DFT results

- orthorhombic Sr₅NbN₅ in Pbcm, No. 57: HSE06, of the electrons alone, at long wavelengths refractive index 2.275, birefringence 0.034
- trigonal Li₅Te₂Br in P3m1, No. 156: PBEsol, quasi-harmonic to first order mean linear thermal expansion at 300 K by PBEsol 26.3 10⁻⁶/K, mean Grüneisen parameter at 300 K by PBEsol 1.05, thermal pressure coefficient at 300 K by PBEsol 1.67 MPa/K
- trigonal Ba₂CoPtO₆ in P-3m1, No. 164: DFT (r2SCAN) energy of formation -1.9 eV per atom
- cubic RbTl₂SbF₆ in Fm-3m, No. 225: hybrid DFT (HSE06) calculated least direct gap 3.28 eV